Calculated properties

Task: estimate the DFT-r2SCAN result for the O$_{8}$Si$_{2}$V$_{3}$ (120) surface (space group Cmce, No. 64) (remark: may be polar).
Answer: surface energy 1.6 J/m²

Q: What does DFT-r2SCAN give for the HfSi$_{2}$Ti$_{3}$ (010) surface (space group Fmm2, No. 42)?
A: The surface energy is 2.6 J/m².

Task: estimate the DFT-r2SCAN result for the AlCuFe (103) surface (space group P4/nmm, No. 129).
Answer: surface energy 1.9 J/m²

Task: estimate the DFT-r2SCAN result for a (100)-oriented surface of PbZrO$_{3}$ (lead zirconate) (space group Amm2, No. 38).
Answer: surface energy 0.9 J/m²